Computed values

1. Sc6Sb5Se (space group C2/m, #12): GGA-PBEsol lowest Γ-point phonon frequency excluding acoustic modes (imaginary reported as negative) 65.54 1/cm
2. Cr2ZrS4 (space group C2/m, #12): GGA-PBEsol lowest Γ-point phonon frequency excluding acoustic modes (imaginary reported as negative) 138.9 1/cm
3. AuCu2InSn4 (space group P-3m1): PET-OMAD-S (machine-learned potential) lowest Γ-point phonon frequency excluding acoustic modes (imaginary reported as negative) 47.34 1/cm
4. In2ZrCl6 (space group C2/m, #12): GGA-PBEsol lowest Γ-point phonon frequency excluding acoustic modes (imaginary reported as negative) -41.97 1/cm, mean clamped-ion dielectric constant 4.328, n_∞ (orientational average) 2.080
5. Ag2SiSeTe2 (space group Cmc2_1, #36): MACE-MPA-0 (machine-learned potential) lowest Γ-point phonon frequency excluding acoustic modes (imaginary reported as negative) 23.79 1/cm
6. Hf2Zr3S7Se3 (space group Cm, #8): SevenNet-0+D3(BJ) (machine-learned potential) lowest Γ-point phonon frequency excluding acoustic modes (imaginary reported as negative) 51.26 1/cm
7. Fe3PtNi2 (space group P4/mmm, #123): GGA-PBEsol lowest Γ-point phonon frequency excluding acoustic modes (imaginary reported as negative) 85.25 1/cm
8. NaTl2AlF6 (space group Fm-3m, #225): GGA-PBEsol lowest Γ-point phonon frequency excluding acoustic modes (imaginary reported as negative) 50.50 1/cm
9. LaRhPdP2 (space group P4/nmm, #129): GGA-PBEsol lowest Γ-point phonon frequency excluding acoustic modes (imaginary reported as negative) 88.12 1/cm
10. Rh3BSn (space group P4/mbm, #127): SevenNet-0 (machine-learned potential) lowest Γ-point phonon frequency excluding acoustic modes (imaginary reported as negative) 39.70 1/cm
11. Ba2PtAl2 (space group R-3m, #166): GGA-PBEsol lowest Γ-point phonon frequency excluding acoustic modes (imaginary reported as negative) 40.75 1/cm
12. CoRuP2 (space group P2_1/m, #11): MACE-MPA-0 (machine-learned potential) lowest Γ-point phonon frequency excluding acoustic modes (imaginary reported as negative) 76.28 1/cm
13. ScGaO3 (space group C2/c, #15): MACE-MPA-0 (machine-learned potential) lowest Γ-point phonon frequency excluding acoustic modes (imaginary reported as negative) 91.14 1/cm
14. SrMgAg2In2 (space group P-3m1, #164): GGA-PBEsol lowest Γ-point phonon frequency excluding acoustic modes (imaginary reported as negative) 51.82 1/cm
15. CaNiAsN (space group P4/nmm, #129): MACE-MPA-0 (machine-learned potential) lowest Γ-point phonon frequency excluding acoustic modes (imaginary reported as negative) 100.6 1/cm
16. InGa3N2Sb2 (space group R3m, #160): PET-MAD-S 1.6 (machine-learned potential) lowest Γ-point phonon frequency excluding acoustic modes (imaginary reported as negative) 31.94 1/cm
17. Sb2STe2 (space group P2/m, #10): PET-OMAD-S+D3(BJ) (machine-learned potential) lowest Γ-point phonon frequency excluding acoustic modes (imaginary reported as negative) 42.76 1/cm
18. Ba3SrCa2 (space group P4/mmm, #123): GGA-PBEsol lowest Γ-point phonon frequency excluding acoustic modes (imaginary reported as negative) 42.17 1/cm
19. ScZrRh2 (space group Fm-3m, #225): GGA-PBEsol lowest Γ-point phonon frequency excluding acoustic modes (imaginary reported as negative) 124.3 1/cm
20. IrRh2Zn (space group I-4m2): PET-OMAD-S (machine-learned potential) lowest Γ-point phonon frequency excluding acoustic modes (imaginary reported as negative) 158.7 1/cm
21. TiRh8 (space group I4/mmm, #139): PET-OMAD-S (machine-learned potential) lowest Γ-point phonon frequency excluding acoustic modes (imaginary reported as negative) 141.7 1/cm
22. In4AlP4Sb (space group Cm, #8): MACE-MPA-0 (machine-learned potential) lowest Γ-point phonon frequency excluding acoustic modes (imaginary reported as negative) 31.21 1/cm
23. Zr4PtAg (space group P4/mmm, #123): EAM (force field) lowest Γ-point phonon frequency excluding acoustic modes (imaginary reported as negative) 67.95 1/cm
24. Ta3WMo8 (space group Immm): PET-OMat-S (machine-learned potential) lowest Γ-point phonon frequency excluding acoustic modes (imaginary reported as negative) 126.2 1/cm